| crystal | symmetry | case | functional | remark | result |
|---|---|---|---|---|---|
| TaNbO5 | Pmm2, #25 | +5.4% shear strain between [010] and [100] | PET-MAD-S 1.6+D3(BJ) (machine-learned potential) | - | total energy per atom referenced to zero strain 2.363 meV atom⁻¹; τ_shear 1.059 GPa |
| Cd3Mg4S4Se3 | R3m, #160 | - | SevenNet-l3i5+D3(BJ) (machine-learned potential) | without LO-TO splitting | highest Γ-point phonon frequency 368 cm^-1 |
| CrMoNi6 | Pmm2, #25 | - | SCAN | - | electronic DOS in a window of about ±0.2 eV centered on the Fermi energy 0.925 states/eV per atom; spin polarisation of the electronic states near the Fermi level 18.92 %; maximum local spin moment 2.776 Bohr magnetons |
| MgCd3O4 | P3m1, #156 | - | HSE06@PBE | - | calculated direct band gap 1.412 eV |